Simulation summary

Formula; Case; Method; Remark; Ge 2p XPS chemical shift vs. Ge on the Al site (q = +1) [eV]
sapphire (Al2O3); Ge substitutional on Al paired with a Zr substitutional on Al, charge 0, atom: Ge with 3 O at 1.87 Å, part of the defect; HSE06 ΔSCF on r2SCAN geometries; such values missed their lab check; -2.25